formula & symmetry & method & remark & energy of mixing ΔE$_{mix}$ (reference states: CaMgTl$_2$Cl$_6$ and CaMgTl$_2$Br$_6$, both in space group R-3) [meV/atom] \\
\hline
CaMgTl2Br3Cl3 & P1 & LDA & doubtful: it includes the strain energy of another functional's geometry & -6.598 \\